DFT results

H12Si108 model of a-Si:H with 10% H, reaction Si-Si + HCl → Si-Cl + H-Si of one molecule with one Si-Si bond, at one 2.43 Å bond picked for a low product, with the attacked Si bonded to 4 Si, and the leaving Si to 4 Si at angles of 62°, 91° and 119° to the bond, before the molecule comes
functional: r2SCAN+rVV10
remark: a learned potential made the glass
Bader atomic charge Q of the attacked silicon centre: -0.12 e
net atomic charge of the leaving Si from Bader analysis: -0.11 e